Calculated properties

We ran SCAN+rVV10 on a Cr_Pd center in L12 PdCu3 (Pm-3m) (1 out of 8) (remark: doubtful: it includes the strain energy of another functional's geometry) and found that its substitution energy is 1.11 eV.

When Sn-site Re in NiAs-type SnCu (1 in every 16 substituted) is calculated with r2SCAN meta-GGA, the DOS within ~0.4 eV of EF is 0.395 states/eV per atom.

When the (010) face of monoclinic Cu-Zn-Al compound Cu4ZnAl (C2/m) (film 5.2 angstroms in thickness) is calculated with r2SCAN+D3(BJ), the DOS within ~0.2 eV of EF is 0.291 states/eV per atom.

When rhombohedral HfTiZrS3Se3 (R3) is calculated with LDA (VWN) (remark: doubtful: it includes the strain energy of another functional's geometry), the mixing energy relative to Hf2ZrS3Se3 and Ti2ZrS3Se3 in the R3 structure is 7.759 meV/atom.

We ran r2SCAN meta-GGA on the (10-11) face of rhombohedral hafnium nitride Hf5N4 (R-3m) (film 11.0 angstroms in thickness) (remark: doubtful: the cells may differ in a second way, such as a distortion that only some of them made, so their differences needn't come from the stated change) and found that its γ_surf is 2.01 J/m^2.

We ran GGA-PBEsol on an Au_Pt center (next to 4 Co, 4 Mn, 2 Ni and 2 Pt) in monoclinic Mn-Co-Pt-Ni compound Mn3Co2Pt2Ni5 (Pm) (1 out of 4) and found that its lattice constant a is 5.135 Å, its lattice parameter b is 3.559 Å, its cell length c is 8.090 Å, its ⟨dNN⟩ (dopant site, 12-fold coordination) is 2.616 Å and its per-atom volume change ΔV/V0 is 1.129 %.

We ran HSE12s on the (110) face of tetragonal Ca-Mg-Y compound CaMgY2 (P4/mmm) (film 5.3 angstroms in thickness) and found that its WF is 3.08 eV.

When SrO (Fm-3m) is measured, the band gap is 5.9 eV (rock-salt). We ran DD-RSH-CAM on B1 SrO and found that its theoretical maximum bandgap in the neighbourhood of the Fermi energy is 6.171 eV and its theoretical energy gap between occupied and unoccupied states is 6.171 eV.

When the (110) surface of LaNiBi (F-43m) (7.0 Å film) is calculated with HSEsol, the ionization potential (IP) is 3.64 eV.

We ran DFT-LDA on monoclinic cesium iridium sulfide Cs4IrS4 (C2/m) (remark: not the ground state; doubtful: the smearing may have much effect on the result) and found that its net spin moment is 0.24 μB/atom.

When orthorhombic Mg4Ag2InGaS8 (Amm2) is calculated with r2SCAN meta-GGA, the electron effective mass m* is 0.24 m₀.

When CsNa2TaS4 (I-42m) is calculated with DFT-LDA (remark: doubtful: it includes the strain energy of another functional's geometry), the ΔEf is -1.25 eV/atom.